Simulation summary

- monoclinic HfO2 (space group P2_1/c), nearest-neighbor Sr(Hf)–v(O) pair, charge 0, on the O site with 3 Hf at 2.04 to 2.14 Å, atom: Hf with 6 O at 2.02 to 2.15 Å, 2.3 Å from the defect: r²SCAN ground-state q_Bader(Hf) 2.59 e, shift in the QTAIM atomic charge of Hf from its value in the defect-free crystal -0.06 e